DFT results

With r2SCAN+rVV10, we obtain for K3Mn5Al2TiO16 (P1) (remark: the magnetic order is undecided) a total magnetic moment per atom of 0.30 Bohr magnetons per atom.
With r2SCAN, we obtain for CaMo3P (I4/mmm) a total magnetic moment per atom of 0.00 Bohr magnetons per atom.
With r2SCAN, we obtain for NaMnTe2 (R-3m) a maximum magnetic moment on an individual atom of 4.17 μ_B, a μ_0M_s of 0.43 T, a magnitude of the spin polarisation of the Fermi-level density of states of 97 % and an E(lowest non-FM order) − E(FM) of 17.9 meV per magnetic atom.
With r2SCAN+rVV10, we obtain for Ti4CO2 (Cmmm) a calculated E_gap of 0.00 eV.